Computed values

theta-Al$_{2}$O$_{3}$, under biaxial strain of -0.8% in the (001) plane by GGA-PBEsol => hole effective mass m$_{h}$* harmonically averaged over directions 4.172 m_e, strain-induced change in total energy 1.478 meV per atom, direction-averaged in-plane stress σ$_{ip}$ (positive for tension) -3.022 GPa
Ge$_{2}$Sc$_{2}$S$_{5}$ in P$\bar{3}$m1 by rev-vdW-DF2 => hole effective mass m$_{h}$* harmonically averaged over directions 0.543 m_e
Al$_{12}$As$_{9}$SbP$_{2}$ in Pm, under biaxial strain of +1.2% in the (010) plane by GGA-PBEsol => hole effective mass m$_{h}$* harmonically averaged over directions 0.239 m_e
CaCl2-type CaBr$_{2}$ in Pnnm, under biaxial strain of +1.2% in the (100) plane by vdW-DF-cx => hole effective mass m$_{h}$* harmonically averaged over directions 0.853 m_e, strain-induced change in total energy 0.876 meV per atom, direction-averaged in-plane stress σ$_{ip}$ (positive for tension) 0.354 GPa
Mg$_{6}$SeTe$_{5}$ in Cm by PBE+D3 => hole effective mass m$_{h}$* harmonically averaged over directions 0.443 m_e
rock-salt TlBr in Fm-3m, on the lattice of TlI by PBE+SOC => hole effective mass m$_{h}$* harmonically averaged over directions 0.638 m_e [lab value: unstrained TlBr (cubic, Pm-3m): hole mass 0.7 m_e (polaron)]
ZnSiN$_{2}$ in R3m by GGA-PBEsol => hole effective mass m$_{h}$* harmonically averaged over directions 0.582 m_e
LaSi2TaO8 in I-4m2 by r²SCAN (remark: doubtful) => hole effective mass m$_{h}$* harmonically averaged over directions 1.323 m_e
Hg2ZnTe3 in C2 by RPBE+D3 => hole effective mass m$_{h}$* harmonically averaged over directions 0.519 m_e
ordered Cd$_{0.5}$Zn$_{0.5}$Te in P$\bar{4}$m2 by AM05 => hole effective mass m$_{h}$* harmonically averaged over directions 0.169 m_e
Zr$_{2}$LaNaO$_{6}$ in Pmma, under biaxial strain of +2.4% in the (010) plane by r²SCAN (remark: doubtful) => hole effective mass m$_{h}$* harmonically averaged over directions 6.710 m_e
Re3S4Cl in P-1, -1.5% biaxial strain in the (001) plane by DFT-LDA => hole effective mass m$_{h}$* harmonically averaged over directions 0.697 m_e
WO$_{3}$ in Cmcm by mBJ (remark: doubtful) => hole effective mass m$_{h}$* harmonically averaged over directions 1.780 m_e
TiTlCsF$_{6}$ in P3m1 by GGA-PBE (remark: doubtful) => hole effective mass m$_{h}$* harmonically averaged over directions 2.748 m_e
ordered Hf$_{0.25}$Zr$_{0.75}$O$_{2}$ in C222, under biaxial strain of -1.5% in the (100) plane by r²SCAN (remark: doubtful) => hole effective mass m$_{h}$* harmonically averaged over directions 1.507 m_e
GaScYN$_{3}$ in P3m1 by r²SCAN => hole effective mass m$_{h}$* harmonically averaged over directions 0.671 m_e
Hf$_{2}$AlLiO$_{6}$ in Pmm2 by LAK (remark: doubtful) => hole effective mass m$_{h}$* harmonically averaged over directions 1.919 m_e
Mg7ZnO8 in P2/m by GGA-PBEsol => hole effective mass m$_{h}$* harmonically averaged over directions 2.307 m_e
ordered Sn$_{0.5}$Ge$_{0.5}$C in Cm, under biaxial strain of +1% in the (001) plane by r²SCAN => hole effective mass m$_{h}$* harmonically averaged over directions 0.368 m_e, strain-induced change in total energy 3.371 meV per atom, direction-averaged in-plane stress σ$_{ip}$ (positive for tension) 3.971 GPa
K3TaO8 in I-42m, +0.8% biaxial strain in the (001) plane by r²SCAN (remark: doubtful) => hole effective mass m$_{h}$* harmonically averaged over directions 3.990 m_e
ordered Ge$_{2.5}$Si$_{0.5}$N$_{4}$ in Pm, under an applied pressure of 5 GPa by GGA-PBE (remark: doubtful) => hole effective mass m$_{h}$* harmonically averaged over directions 8.324 m_e
PbGeSi4N8 in F-43m by GGA-PBEsol => hole effective mass m$_{h}$* harmonically averaged over directions 0.822 m_e, polycrystalline shear modulus in the Voigt-Reuss-Hill approximation 159.3 GPa, aggregate Young's modulus Y (VRH) 393.5 GPa, elastic stiffness coefficient c$_{11}$ 371.9 GPa, elastic stiffness coefficient c$_{12}$ 184.9 GPa
ordered CuIn$_{0.5}$Ga$_{0.5}$O$_{2}$ in P$\bar{3}$m1 by PBE+U (remark: doubtful) => hole effective mass m$_{h}$* harmonically averaged over directions 2.261 m_e
TaYO$_{4}$ in P$\bar{4}$m2 by DFT-LDA (remark: doubtful) => hole effective mass m$_{h}$* harmonically averaged over directions 1.382 m_e